First-principles data

HSE06 (partly with r2SCAN force constants) + T-matrix and Boltzmann transport run on 3C-carborundum (#216), silver incorporated on the carbon sublattice, [defect] = 1×10²⁰ cm⁻³, q = +3, ignoring scattering from mobile carriers (remark: the same calculation in r2SCAN missed its lab check on dopants that give free carriers; the defect's scattering is probably a little low; from a small supercell, whose images affect the defect strongly) finished: lattice thermal conductivity at 300 K (with only the defect's force-constant change) = 249 W/(m K)
HSE06 (partly with r2SCAN force constants) + T-matrix and Boltzmann transport run on bixbyite diindium trioxide (#206), antimony incorporated on the indium sublattice, In site with S6 symmetry, charge state +2, free-carrier scattering neglected, defect concentration 1 × 10²⁰ cm⁻³ (remark: the same calculation in r2SCAN missed its lab check on dopants that give free carriers) finished: lattice thermal conductivity at 300 K (with only the defect's mass change) = 12.7 W/(m K)
PBEsol (partly with r2SCAN force constants) + T-matrix and Boltzmann transport run on cubic gallium monoarsenide, tin incorporated on the arsenic sublattice, [defect] = 1×10²⁰ cm⁻³, q = -1, ignoring scattering from mobile carriers (remark: the same calculation in r2SCAN missed its lab check on dopants that give free carriers; the defect's scattering is probably a little low) finished: lattice thermal conductivity at 300 K (free paths limited by boundaries to 20 nm) = 5.20 W/(m K), lattice thermal conductivity at 300 K (free paths limited by boundaries to 100 nm) = 10.2 W/(m K), lattice thermal conductivity at 300 K (free paths limited by boundaries to 1000 nm) = 18.2 W/(m K)
r2SCAN + T-matrix and Boltzmann transport run on diamond cubic elemental silicon, substitutional hafnium dopant, charge state 0, optimized geometry with off-center Hf (remark: this method missed its lab check) finished: lattice thermal conductivity at 300 K (1e17 defects/cm³) = 162 W/(m K), lattice thermal conductivity at 300 K (1e18 defects/cm³) = 149 W/(m K), lattice thermal conductivity at 300 K (1e19 defects/cm³) = 105 W/(m K), lattice thermal conductivity at 300 K (1e20 defects/cm³) = 41.4 W/(m K)
HSE06 (partly with r2SCAN force constants) + T-matrix and Boltzmann transport run on zinc-blende BP (F-43m), interstitial C, charge +1, 1 unpaired electron, no free-carrier scattering (remark: the same calculation in r2SCAN missed its lab check on dopants that give free carriers; leaves out scattering by the defect's spin or reorientation; from a small supercell, whose images affect the defect strongly) finished: lattice thermal conductivity at 300 K (1e17 defects/cm³) = 533 W/(m K), lattice thermal conductivity at 300 K (1e18 defects/cm³) = 513 W/(m K), lattice thermal conductivity at 300 K (1e19 defects/cm³) = 401 W/(m K), lattice thermal conductivity at 300 K (1e20 defects/cm³) = 202 W/(m K), lattice thermal conductivity at 300 K (1e21 defects/cm³) = 75.6 W/(m K)
PBEsol (partly with r2SCAN force constants) + T-matrix and Boltzmann transport run on α-gallium mononitride, niobium incorporated on the gallium sublattice, direction-averaged, q = +2, n_def = 1e20 cm⁻³, carrier-phonon scattering not included (remark: the same calculation in r2SCAN missed its lab check on dopants that give free carriers; the defect's scattering is probably a little low; from a small supercell, whose images affect the defect strongly) finished: lattice thermal conductivity at 300 K (with only the defect's force-constant change) = 149 W/(m K)
HSE06 (partly with r2SCAN force constants) + T-matrix and Boltzmann transport run on wurtzite AlN (P63mc), Sn on Al's site, charge -1, no free-carrier scattering, 1e20 defects/cm³ (remark: the same calculation in r2SCAN missed its lab check on dopants that give free carriers; the defect's scattering is probably a little low) finished: lattice thermal conductivity at 300 K (perpendicular to c) = 93.0 W/(m K), lattice thermal conductivity at 300 K (along c) = 99.8 W/(m K)
r2SCAN + T-matrix and Boltzmann transport run on zinc-blende Ge0.5Si0.5 (#216), copper interstitial, modeled as ordered, charge state q = +1, no phonon scattering by electrons or holes (remark: this method missed its lab check on dopants that give free carriers; the real, disordered material conducts heat much less well; rough, as an atom is too loosely held to be harmonic) finished: lattice thermal conductivity at 300 K (1e17 defects/cm³) = 125 W/(m K), lattice thermal conductivity at 300 K (1e18 defects/cm³) = 115 W/(m K), lattice thermal conductivity at 300 K (1e19 defects/cm³) = 89.2 W/(m K), lattice thermal conductivity at 300 K (1e20 defects/cm³) = 48.3 W/(m K), lattice thermal conductivity at 300 K (1e21 defects/cm³) = 18.8 W/(m K)
PBEsol (partly with r2SCAN force constants) + T-matrix and Boltzmann transport run on tetragonal rutile tin(IV) oxide, lithium incorporated on the tin sublattice, q = -3, without phonon-carrier scattering, orientational average (remark: the same calculation in r2SCAN missed its lab check on dopants that give free carriers; the defect's scattering is probably a little low) finished: lattice thermal conductivity at 300 K (1e17 defects/cm³) = 38.3 W/(m K), lattice thermal conductivity at 300 K (1e18 defects/cm³) = 38.1 W/(m K), lattice thermal conductivity at 300 K (1e19 defects/cm³) = 35.9 W/(m K), lattice thermal conductivity at 300 K (1e20 defects/cm³) = 25.0 W/(m K), lattice thermal conductivity at 300 K (1e21 defects/cm³) = 10.5 W/(m K)
r2SCAN + T-matrix and Boltzmann transport run on zinc-blende AlAs (F-43m), Sb on As's site, neutral (remark: this method missed its lab check) finished: lattice thermal conductivity at 300 K (1e17 defects/cm³) = 100 W/(m K), lattice thermal conductivity at 300 K (1e18 defects/cm³) = 98.8 W/(m K), lattice thermal conductivity at 300 K (1e19 defects/cm³) = 87.1 W/(m K), lattice thermal conductivity at 300 K (1e20 defects/cm³) = 50.9 W/(m K), lattice thermal conductivity at 300 K (1e21 defects/cm³) = 21.2 W/(m K)
r2SCAN + T-matrix and Boltzmann transport run on IGZO (#160), phosphorus incorporated on the oxygen sublattice, orientationally averaged, ordered configuration, Ga3Zn1-coordinated O site, defect charge -1, 1×10²⁰ defects per cm³, scattering by free carriers not included (remark: this method missed its lab check on dopants that give free carriers; the real, disordered material conducts heat much less well) finished: lattice thermal conductivity at 300 K (with only the defect's mass change) = 24.6 W/(m K)
HSE06 (partly with r2SCAN force constants) + T-matrix and Boltzmann transport run on wurtzite zinc monoxide (#186), lithium interstitial, [defect] = 1×10²⁰ cm⁻³, q = +1, ignoring scattering from mobile carriers (remark: the same calculation in r2SCAN missed its lab check on dopants that give free carriers; the defect's scattering is probably a little low) finished: lattice thermal conductivity at 300 K (perpendicular to c) = 41.8 W/(m K), lattice thermal conductivity at 300 K (along c) = 44.0 W/(m K)